First-principles data

formula  space group  system  functional  remark  result
hexagonal ordered GaTe₀.₅S₀.₅  P6₃mc, #186  -  rSCAN  -  computed direct band gap 1.082 eV
Sc3RuPt2  P4/mmm  (110) surface, 9.3 Å film  r2SCAN+SOC  -  work function 3.95 eV
tetragonal Se₄Ti₅(101)  I4/m, #87  6.5 Å thick  HSE  -  work function 3.48 eV
Zr3TiO  Pm-3m  neutral O vacancy, 35-atom cell, from the pure elements  r²SCAN  -  formation energy 6.46 eV
rhombohedral CGeSi₆(11-20)  R3m, #160  7.4 Å thick  BLYP  -  work function 4.46 eV
orthorhombic ordered Sn₀.₆Si₀.₄  Imma, #74  -  HSE  -  DOS within ~0.4 eV of E_F 0.044 states/eV per atom
rhombohedral Cr₂MnO₆Sn  R3, #146  In_Mn defect, 1 of 4 replaced  r2SCAN+rVV10  -  total spin magnetic moment of the cell 9.926 Bohr magnetons; highest spin magnetic moment among all atomic sites 4.259 Bohr magnetons
monoclinic ordered PdTe₀.₅SeS₀.₅(100)  P2₁, #4  12.2 Å thick  HSE  doubtful: this k-mesh is coarse for a metal  work function 4.29 eV
rhombohedral Cr₃Hf₂W  R-3m, #166  Zr_Hf defect, 25% Zr doping  HSE  -  DOS within ~0.4 eV of E_F 0.440 states/eV per atom
tetragonal CaGa₂Pt₂(100)  I4/mmm, #139  6.1 Å thick  HSEsol  doubtful  DOS within ~0.2 eV of E_F 0.268 states/eV per atom
monoclinic C₃Hf₅N₄Zr₂  Cm, #8  S_N defect (site 3 of 4), 1 of 12 replaced  r²SCAN  -  DOS within ~0.4 eV of E_F 0.243 states/eV per atom
cubic AuBiTe(001)  P2₁3, #198  13.8 Å thick  GGA-PBEsol  -  surface energy per unit area 0.36 J/m2
Fe2Zr3Si4  C2/m  Hf substituting for Zr (13-fold site), 1 in 9  r2SCAN+rVV10  -  DOS within ~0.4 eV of E_F 0.498 states/eV per atom
monoclinic Au₂Ga₄Sc₃(001)  C2/m, #12  21.9 Å thick  HSE12s  -  work function 4.13 eV
orthorhombic Br₃Cl₂Cs₂OW  Fmm2, #42  -  AM05  doubtful: it includes the strain energy of another functional's geometry  ΔE_f -1.70 eV per atom
triclinic N₄ZnZr₈  P-1, #2  V_Zr⁰ defect (site 2 of 2), supercell of 26 atoms  r²SCAN  -  average outward movement of the atoms coordinating the defect site 0.094 Å; maximum atomic displacement in the host lattice 0.153 Å